{"compound": "In2GaAlAs4", "space_group": "P-4m2", "method": "B3PW91", "calculated minimum direct band gap [eV]": 1.366}
{"compound": "Hf2ZrNiSi4", "space_group": "Pm", "method": "DFT-r2SCAN", "minimum first-shell coordination distance d_min of Si [Å]": 2.272, "longest Si–X distance (X = first-shell neighbor) [Å]": 3.090}
{"compound": "Cu2NiSnS4", "space_group": "Fmm2", "method": "PET-OMat-S (machine-learned potential)", "E_form [eV per atom]": -0.3}
{"compound": "ZrTaNb2N4", "space_group": "Pmm2", "system": "-1.2% equibiaxial strain in (001)", "method": "SevenNet-l3i5 (machine-learned potential)", "volume [Å³ per atom]": 11}
{"compound": "Hg2AuBi", "space_group": "F-43m", "method": "DFT-PBE", "volume [Å³ per atom]": 25}
{"compound": "InGaAlN3", "space_group": "Cmc21", "system": "at p = 5 GPa", "method": "DFT-PBEsol", "volume [Å³ per atom]": 12}
{"compound": "Ga3AlAs4", "space_group": "Amm2", "method": "DFT (LDA)", "remark": "without LO-TO splitting", "highest-frequency Γ mode without LO–TO splitting [1/cm]": 370}
{"compound": "GaAlAsSb", "space_group": "P3m1", "system": "at p = 1.5 GPa", "method": "DFT-PBEsol", "cell parameter a [Å]": 4.125, "c lattice constant [Å]": 6.810, "density [g cm⁻³]": 4.854, "avg. NN distance r_NN [Å]": 2.490, "minimum first-shell coordination distance d_min of As [Å]": 2.447, "longest As–X distance (X = first-shell neighbor) [Å]": 2.491}
{"compound": "tantalum monosulfide", "space_group": "P63/mmc", "measured": "TaS (phase not stated): density 9.2 g/cm³", "method": "DFT-r2SCAN", "density [g cm⁻³]": 11.53, "avg. NN distance r_NN [Å]": 2.516, "cell parameter a [Å]": 3.249, "c lattice constant [Å]": 6.708, "mean distance between the tantalum site and the 6 closest atoms [Å]": 2.516}
{"compound": "fluorite-type barium chloride", "system": "uniaxial strain ∥ [001]: +1.5%", "method": "DFT (LDA)", "remark": "doubtful", "conduction-band effective mass [m₀]": 0.84}
{"compound": "Mg2CdHg2S5", "space_group": "I-4m2", "method": "DFT (LDA)", "E_form [eV per atom]": -0.8}
{"compound": "CdZnSeTe", "space_group": "R3m", "method": "DFT-PBEsol", "remark": "without LO-TO splitting", "highest-frequency Γ mode without LO–TO splitting [1/cm]": 194}
{"compound": "InGa5P6", "space_group": "Cm", "method": "MACE-MPA-0+D3(BJ) (machine-learned potential)", "volume [Å³ per atom]": 21}
{"compound": "HfZr2TiSi4", "space_group": "Pm", "system": "-2% equibiaxial strain in (001)", "method": "DFT-r2SCAN", "longest Zr–X distance (X = first-shell neighbor) [Å]": 2.935, "strain along the (001) plane normal [%]": 1.053}
{"compound": "stannite Cu2CdSiTe4", "space_group": "I-42m", "system": "+2.4% uniaxial strain along [110]", "method": "rSCAN", "calculated minimum direct band gap [eV]": 0.624}
{"compound": "B2 AuZn", "system": "+1% equibiaxial strain in (001)", "method": "PET-MAD-S 1.6 (machine-learned potential)", "min. optical phonon freq. at Γ (imag. as negative) [1/cm]": 127.3}
{"compound": "AgCuCd", "space_group": "Imma", "system": "uniaxially strained by +1.5% along [001], zero transverse strain", "method": "DFT-PBEsol", "avg. NN distance r_NN [Å]": 2.683, "minimum first-shell coordination distance d_min of Ag [Å]": 2.603, "longest Ag–X distance (X = first-shell neighbor) [Å]": 3.105}
{"compound": "MoFePtNi", "space_group": "P4mm", "method": "DFT-PBE", "E_form [eV per atom]": -0.1}
{"compound": "ScTaC2", "space_group": "P63/mmc", "system": "-1% equibiaxial strain in (11-20)", "method": "DFT-PBE", "volume [Å³ per atom]": 12}
{"compound": "Mn3Fe3Ni4", "space_group": "P4/mmm", "method": "PET-OMat-S (machine-learned potential)", "K_0 [GPa]": 108}
{"compound": "La2ScAlS6", "space_group": "P4/mmm", "method": "SevenNet-l3i5+D3(BJ) (machine-learned potential)", "min. optical phonon freq. at Γ (imag. as negative) [1/cm]": -114.7}
{"compound": "alpha′-FeCo", "measured": "saturation moment per atom 2.5 μB (0 K)", "method": "DFT-PBE", "magnetic moment [μB per atom]": 2.3}
{"compound": "In2Ga2Se3Te", "space_group": "P3m1", "method": "PBE+D3(BJ)", "remark": "doubtful: the gap is so narrow that the bands may be inverted", "m_h* (harmonic average over directions) [m₀]": 0.088}
{"compound": "HfTiTaN3", "space_group": "P3m1", "method": "MACE-MPA-0 (machine-learned potential)", "volume [Å³ per atom]": 11}
{"compound": "Fe3Co2Ni", "space_group": "P4/mmm", "system": "uniaxial strain ∥ [001]: +3%", "method": "DFT (LDA)", "volume [Å³ per atom]": 11}
{"compound": "NbMo", "space_group": "R-3m", "method": "DFT (LDA)", "density of states within about 0.4 eV of the Fermi energy [states/eV per atom]": 0.657, "relative energy E_rel (reference: Cmmm ordering) [meV atom⁻¹]": -9.661}
{"compound": "Fe3Rh3AsP2", "space_group": "Pm", "system": "uniaxial strain ∥ [010]: +2.25%", "method": "DFT-PBE", "longest As–X distance (X = first-shell neighbor) [Å]": 2.578, "avg. transverse strain ε_T [%]": -0.966}
{"compound": "Zn2SnSiO6", "space_group": "R3", "method": "PBE0@PBE", "calculated bandgap [eV]": 4.6}
{"compound": "B2 RuGa", "method": "rev-vdW-DF2", "remark": "without LO-TO splitting", "highest-frequency Γ mode without LO–TO splitting [1/cm]": 207}
{"compound": "Mg2AsBr", "space_group": "R3m", "method": "HSE06@PBE", "calculated bandgap [eV]": 0.8}
{"compound": "CdZnSnO4", "space_group": "Pmma", "system": "+1.6% equibiaxial strain in (001)", "method": "DFT-PBE", "longest Sn–X distance (X = first-shell neighbor) [Å]": 2.194, "strain along the (001) plane normal [%]": -1.794}
{"compound": "PtNi7Si8", "space_group": "Cm", "system": "at p = 5 GPa", "method": "rev-vdW-DF2", "density of states within about 0.4 eV of the Fermi energy [states/eV per atom]": 0.279}